Compound  Symmetry  System  Functional  Result
Zr3As  P42/n  -  r²SCAN+rVV10  modulus of elasticity in shear 64 GPa; modulus of elasticity 165 GPa
trigonal BaMg2N2  P-3m1  -  r²SCAN  bulk modulus B_0 92 GPa
Ti4AgIn  Cmmm  -  r²SCAN  average volume per atom 17.8 Å³/atom
(001)-oriented tetragonal TiBiH surface  P4/nmm  -  rev-vdW-DF2  vacuum work function 4.28 eV
tetragonal Cs4AuCl3  P4/mmm  -  evGW0 from r²SCAN  lowest direct quasiparticle bandgap at the evGW₀ level 5.00 eV
Sc3GaO6  Ia-3  carriers: electrons  HSE  min[E_CB2(k) − E_CB1(k)] for k near the CBM (HSE06, up to 5 eV) 1.33 eV
MnBO3  C2/c  -  HSE  calculated bandgap 2.58 eV
orthorhombic TiGe  Pnma  -  r²SCAN+rVV10  average volume per atom 15.8 Å³/atom